We ran r2SCAN on a (100)-oriented La5Ir4Sn10 surface in P4/mbm, #127 (half a layer of LaSn2 termination above Ir, Sn, La, Sn, Sn, La, Sn, Ir, Ir, Sn, La, Sn, Sn, La, Sn, Ir, LaSn2 and Ir) and found that its mean tensile surface stress (τ11 + τ22)/2 is 1.3 N/m.
We ran r2SCAN on a (001)-oriented Ca3SnS4 surface in P4/mmm, #123 (half a layer of SnS termination above CaS) and found that its mean tensile surface stress (τ11 + τ22)/2 is 1.3 N/m.
When the (10-12) surface of La2Pd4InGa in P-3m1 (ending in Pd over LaPd) is calculated with r2SCAN, the mean tensile surface stress (τ11 + τ22)/2 is 0.7 N/m.
When a (0001)-oriented Sr5As3H surface in P63/mcm, #193 (half a layer of Sr2H termination above Sr3As3) is calculated with r2SCAN+rVV10, the mean tensile surface stress (τ11 + τ22)/2 is -0.1 N/m.
We ran r2SCAN on a (100)-oriented Ba3LaPt2O9 surface in C2/c, #15 (2 O termination above O) and found that its mean tensile surface stress (τ11 + τ22)/2 is -0.3 N/m.
When a (100)-oriented Y3Zn4Ga4 surface in Immm, #71 (Y3Zn4Ga4 termination above Y3Zn4Ga4) is calculated with r2SCAN, the mean tensile surface stress (τ11 + τ22)/2 is 1.2 N/m.
We ran r2SCAN on a (100)-oriented Dy2Pd2In surface in P4/mbm, #127 (half a layer of In termination above Pd) and found that its mean tensile surface stress (τ11 + τ22)/2 is 0.6 N/m.
When a (40-1)-oriented Cu2TiS3 surface in C2/m, #12 (CuS termination above S) is calculated with r2SCAN, the mean tensile surface stress (τ11 + τ22)/2 is 0.2 N/m.
When a (100)-oriented AgAsS surface in Pnma, #62 (Ag termination above S) is calculated with r2SCAN, the mean tensile surface stress (τ11 + τ22)/2 is -0.1 N/m.
When the (11-20) surface of Ca4IrO6 in R-3c (ending in Ca2O2 over Ca) is calculated with r2SCAN, the mean tensile surface stress (τ11 + τ22)/2 is -0.1 N/m.
When a (1-11)-oriented CuScW2O8 surface in P-1, #2 (O termination above O and O) is calculated with r2SCAN, the mean tensile surface stress (τ11 + τ22)/2 is 1.8 N/m.
We ran r2SCAN on a (110)-oriented half-Heusler TaRhSn surface (TaRhSn termination above TaRhSn) and found that its mean tensile surface stress (τ11 + τ22)/2 is 2.4 N/m.
We ran r2SCAN on a (001)-oriented MoCoB surface in Pnma, #62 (Co termination above B) and found that its mean tensile surface stress (τ11 + τ22)/2 is 3.0 N/m.
When a (0001)-oriented TaRu3 surface in R-3m, #166 (3 Ru termination above Ta) is calculated with r2SCAN, the mean tensile surface stress (τ11 + τ22)/2 is 3.8 N/m.
We ran r2SCAN on a (101)-oriented Mg3Pd4Ga surface in I4/mmm, #139 (half a layer of Mg termination above Pd) and found that its mean tensile surface stress (τ11 + τ22)/2 is 1.7 N/m.
When a (10-12)-oriented BaAgP surface in P63/mmc, #194 (AgP termination above 2 Ba) is calculated with r2SCAN+rVV10, the mean tensile surface stress (τ11 + τ22)/2 is 0.2 N/m.